DFT results

Within HISS, SrLa4Mg (P4/mmm, tetragonal) is found to have a near-Fermi-level density of states (DOS, window half-width ≈ 0.2 eV) of 1.123 states/eV per atom.

CaRhN (P4_2/mmc, tetragonal) was studied in DFT (LDA), where its near-Fermi-level density of states (DOS, window half-width ≈ 0.2 eV) equals 0.465 states/eV per atom.